Within harmonic transition-state theory on r2SCAN+rVV10//rev-vdW-DF2, the reaction SiCH2CHCH2* → CH2CHCH2* + Si* on Ni/Si-terminated NiSi(010) (axes b < a < c) (remark: the same calculation in rev-vdW-DF2 missed its lab check on barriers; the barrier may be too low, as DFT didn't follow the whole path) is found to have a decadic logarithm of the forward rate coefficient in s⁻¹ at 200 °C of 5.7, a decadic logarithm of the forward rate coefficient in s⁻¹ at 300 °C of 7.2, a decadic logarithm of the forward rate coefficient in s⁻¹ at 400 °C of 8.2 and a log10 kb (s⁻¹ per site, unit coverages) at 300 °C of 5.3.

Within harmonic transition-state theory on r2SCAN+rVV10//rev-vdW-DF2, the decomposition of surface-bound RuOF4 to surface-bound RuOF3 and F on Ru(0001) with 4.9 coadsorbed C2H5 per nm² (supercell area of 1.02 nm²) (remark: the same calculation in rev-vdW-DF2 missed its lab check on clean surfaces' barriers; the layer has a lower arrangement that the search missed; the layer rearranges into a higher form than its reference, and a lower one may exist; the search may have missed a lower arrangement of the layer; the barrier may be far too high, as the top wasn't joined to the reactant; no saddle, as the path falls straight to the products; may be too fast, as any rise to the separated fragments isn't counted) is found to have a decadic logarithm of the forward rate coefficient in s⁻¹ at 200 °C of 6.8, a decadic logarithm of the forward rate coefficient in s⁻¹ at 300 °C of 7.9 and a decadic logarithm of the forward rate coefficient in s⁻¹ at 400 °C of 8.6.

the reaction Ir(EtCp)(chd)* + H* → Ir(chd)* + EtCpH* on Ir(211) precovered with 5.5 H per nm² (1.82 nm² cell, EtCpH: 1-ethylcyclopentadiene, chd: 1,3-cyclohexadiene) was studied in harmonic transition-state theory on optB88-vdW//rev-vdW-DF2 (remark: the same calculation in rev-vdW-DF2 missed its lab check on clean surfaces' barriers; an adsorbate's ring lies on the surface, and has nearly left its metal; may be too fast, as any rise to the separated fragments isn't counted), where its log10 of the forward rate constant in site⁻¹ s⁻¹ at 200 °C and unit coverages equals -2.5, its log10 of the forward rate constant in site⁻¹ s⁻¹ at 300 °C and unit coverages equals 0.4 and its log10 of the forward rate constant in site⁻¹ s⁻¹ at 400 °C and unit coverages equals 2.5.

the reaction MoH2(EtCp)2* → MoH2(cyclo[C(CHCH3)CHCHCHCH])(EtCp)* + H* on Mo(110) was studied in harmonic transition-state theory on r2SCAN+rVV10//rev-vdW-DF2 (remark: the same calculation in rev-vdW-DF2 missed its lab check on barriers; an adsorbate's ring lies on the surface, and has nearly left its metal; it probably has a faster way to split), where its decadic logarithm of the forward rate coefficient in s⁻¹ at 200 °C equals 10.7, its decadic logarithm of the forward rate coefficient in s⁻¹ at 300 °C equals 11.1, its decadic logarithm of the forward rate coefficient in s⁻¹ at 400 °C equals 11.3 and its log10 kb (s⁻¹ per site, unit coverages) at 300 °C equals 2.7.

Within harmonic transition-state theory on rev-vdW-DF2, the reaction Al(N(CH3)2)(Cp)* → Al(N(CH3)2)* + (Cp)* on Al/Cu-terminated θ-CuAl2(101) (remark: this method missed its lab check on barriers) is found to have a decadic logarithm of the forward rate coefficient in s⁻¹ at 200 °C of 8.0, a decadic logarithm of the forward rate coefficient in s⁻¹ at 300 °C of 8.7, a decadic logarithm of the forward rate coefficient in s⁻¹ at 400 °C of 9.3 and a log10 kb (s⁻¹ per site, unit coverages) at 300 °C of 10.4.

HfNBr3(a) → HfNBr2(a) + Br(a) on HfN(100)-Hf/N was studied in harmonic transition-state theory on optB88-vdW//rev-vdW-DF2 (remark: the same calculation in rev-vdW-DF2 missed its lab check on barriers), where its decadic logarithm of the forward rate coefficient in s⁻¹ at 200 °C equals 7.8, its decadic logarithm of the forward rate coefficient in s⁻¹ at 300 °C equals 8.7, its decadic logarithm of the forward rate coefficient in s⁻¹ at 400 °C equals 9.3 and its log10 kb (s⁻¹ per site, unit coverages) at 300 °C equals 10.6.

Within harmonic transition-state theory on r2SCAN+rVV10//rev-vdW-DF2, the reaction Rh(hfac)(CO)2* + H* → Rh(CO)2* + Hhfac* on Rh(211) (Hhfac: hexafluoroacetylacetone (enol), hfac: hexafluoroacetylacetonate) (remark: the same calculation in rev-vdW-DF2 missed its lab check on barriers; only an estimate, as no saddle converged; the slab's lower magnetic state isn't used) is found to have a log10 of the forward rate constant in site⁻¹ s⁻¹ at 200 °C and unit coverages of 3.0, a log10 of the forward rate constant in site⁻¹ s⁻¹ at 300 °C and unit coverages of 4.7, a log10 of the forward rate constant in site⁻¹ s⁻¹ at 400 °C and unit coverages of 6.0 and a log10 kb (s⁻¹ per site, unit coverages) at 300 °C of 4.0.

the reaction Al(C2H5)2(EtCp)* → Al(C2H5)2* + (EtCp)* on Al-terminated Ni2Al3(10-11) was studied in harmonic transition-state theory on optB88-vdW//rev-vdW-DF2 (remark: the same calculation in rev-vdW-DF2 missed its lab check on barriers; an adsorbate's ring lies on the surface, and has nearly left its metal), where its decadic logarithm of the forward rate coefficient in s⁻¹ at 200 °C equals 12.8, its decadic logarithm of the forward rate coefficient in s⁻¹ at 300 °C equals 12.8 and its decadic logarithm of the forward rate coefficient in s⁻¹ at 400 °C equals 12.8.

Within harmonic transition-state theory on optB88-vdW//rev-vdW-DF2, C2H2* → 2 CH* on Co/Si-terminated CoSi2(110) (remark: the same calculation in rev-vdW-DF2 missed its lab check on barriers) is found to have a decadic logarithm of the forward rate coefficient in s⁻¹ at 200 °C of -4.3, a decadic logarithm of the forward rate coefficient in s⁻¹ at 300 °C of -1.2, a decadic logarithm of the forward rate coefficient in s⁻¹ at 400 °C of 1.0, a log10 kb (s⁻¹ per site, unit coverages) at 300 °C of 0.7 and a base-10 logarithm of the reactive sticking coefficient at 300 °C of 0.0.

the reaction CH2NH2* → CHNH2* + H* on Al/Ru-terminated RuAl(110) was studied in harmonic transition-state theory on rev-vdW-DF2 (remark: this method missed its lab check on barriers), where its decadic logarithm of the forward rate coefficient in s⁻¹ at 200 °C equals 11.0, its decadic logarithm of the forward rate coefficient in s⁻¹ at 300 °C equals 11.3, its decadic logarithm of the forward rate coefficient in s⁻¹ at 400 °C equals 11.5 and its log10 kb (s⁻¹ per site, unit coverages) at 300 °C equals 7.9.

Within harmonic transition-state theory on rev-vdW-DF2, the reaction Ni(acac)* + H* → Ni* + Hacac* on Al-terminated NiAl(100) (Hacac: acetylacetone (enol), acac: acetylacetonate) (remark: this method missed its lab check on barriers; the saddle is only one stage's, and another may be higher; DFT didn't follow the whole path; an earlier saddle may be higher) is found to have a log10 of the forward rate constant in site⁻¹ s⁻¹ at 200 °C and unit coverages of -6.2, a log10 of the forward rate constant in site⁻¹ s⁻¹ at 300 °C and unit coverages of -3.0, a log10 of the forward rate constant in site⁻¹ s⁻¹ at 400 °C and unit coverages of -0.7 and a log10 kb (s⁻¹ per site, unit coverages) at 300 °C of 2.2.

Within harmonic transition-state theory on rev-vdW-DF2, the reaction Mo(C6H6)* → Mo* + C6H6* on Mo/Si-terminated tetragonal MoSi2(110) (remark: this method missed its lab check on barriers) is found to have a decadic logarithm of the forward rate coefficient in s⁻¹ at 200 °C of -7.6, a decadic logarithm of the forward rate coefficient in s⁻¹ at 300 °C of -3.9, a decadic logarithm of the forward rate coefficient in s⁻¹ at 400 °C of -1.3 and a log10 kb (s⁻¹ per site, unit coverages) at 300 °C of 10.3.